Computed values

formula; space group; case; theory; remark; result
ruthenium interstitial in amorphous As2Se3; -; charge state +1, EF at midgap, averaged over the lowest-energy site of each cell; r2SCAN; "not checked against measurements; a learned potential made the glass; the guest binds to a flaw of the glass in some cells"; "solution energy referenced to bulk Ru 0.08 eV; solution energy relative to a free ruthenium atom -6.20 eV"
cobalt silicide (CoSi); P2_13, no. 198; nitrogen trapped by the silicon vacancy, N coordinated by 3 Co, vacancy formation energy included, N referenced to N2 gas and removed Si to elemental Si; r2SCAN+rVV10 on rescaled r2SCAN geometries; not checked against measurements; "dissolution energy neglecting zero-point vibrations 3.92 eV; heat of solution with the ZPE correction calculated in r2SCAN 3.92 eV"
densified glassy SiO2 with a single Ni interstitial; -; charge state +3, EF at midgap, averaged over the lowest-energy site of each cell; r2SCAN; "not checked against measurements; the glass is a bond-switching model; charge or spin leaves the guest in some cells; an electronic state is unsure"; "solution energy referenced to bulk Ni 7.98 eV; solution energy relative to a free nickel atom 3.38 eV"
TaN; P-62m; Rh on N's site, rich limits set by the pure elements or spontaneous vacancies, ignoring other compounds; optB86b-vdW on r2SCAN geometries; "not checked against measurements; may not be converged with the cell's size"; "heat of solution of bulk rhodium at the Ta-rich limit 4.79 eV; heat of solution of bulk rhodium at the N-rich limit 7.47 eV"
hafnium boride (HfB2); P6/mmm, no. 191; hydrogen at an interstitial site (H_i), lowest-energy site, H coordinated by 1 B, relative to gas-phase H2; r2SCAN; not checked against measurements; "dissolution energy neglecting zero-point vibrations 1.73 eV; E_sol (with ZPE) 1.86 eV"
molybdenum silicide (Mo3Si); Pm-3n, no. 223; hafnium-on-silicon substitution (HfSi), element-rich limits at μi = μi(pure element) or where a vacancy formation energy reaches zero, other compounds neglected; PBEsol on r2SCAN geometries; not checked against measurements; "heat of solution of bulk hafnium at the Mo-rich limit 0.90 eV; heat of solution of bulk hafnium at the Si-rich limit 2.38 eV"
niobium carbide (NbC); Fm-3m, no. 225; nitrogen trapped by the niobium vacancy, N with 5 NN Nb, host C off-site, incl. E_f(V_Nb) relative to pure Nb, N uptake from NH3 giving off H2; RPBE on rescaled r2SCAN geometries; "not checked against measurements; the defect's cell may have distorted, which slightly raises its energy"; "dissolution energy neglecting zero-point vibrations 5.48 eV; heat of solution with the ZPE correction calculated in r2SCAN 5.06 eV"
TiC; Fm-3m; interstitial S, most stable site, S taken from S2 gas; PBEsol on rescaled r2SCAN geometries; "not checked against measurements; the lowest interstitial has a host atom off its site, which may take a high barrier to reach; in the undisturbed crystal it would dissolve less, bind to vacancies much more strongly and perhaps move faster"; "dissolution energy neglecting zero-point vibrations 1.91 eV; heat of solution with the ZPE correction calculated in r2SCAN 1.97 eV"
zirconium interstitial in amorphous Ni50Zr50; -; optimized from starting points in the largest free-volume pockets, avg. over sites; RPBE on r2SCAN geometries; "not checked against measurements; a learned potential made the glass"; "solution energy referenced to bulk Zr 0.33 eV; saddle-point solution energy of the lowest-barrier hop vs. bulk Zr 1.42 eV"
nickel silicide (Ni3Si); Pm-3m, no. 221; copper-on-silicon substitution (CuSi); PBEsol on r2SCAN geometries; not checked against measurements; Cu impurity formation energy, referenced to bulk Cu and bulk Si 2.55 eV
nickel silicide (NiSi2); Fm-3m, no. 225; copper-on-silicon substitution (CuSi), element-rich limits at μi = μi(pure element) or where a vacancy formation energy reaches zero, other compounds neglected; r2SCAN; not checked against measurements; "heat of solution of bulk copper at the Ni-rich limit -0.86 eV; heat of solution of bulk copper at the Si-rich limit -0.69 eV"
Nb2N; P-31m; Hf on Nb's site; r2SCAN; not checked against measurements; Hf impurity formation energy, referenced to bulk Hf and bulk Nb -0.64 eV